YScGe (P4/nmm) / PBEsol (remark: without LO-TO splitting) / highest optical phonon frequency at Γ: 260 cm^-1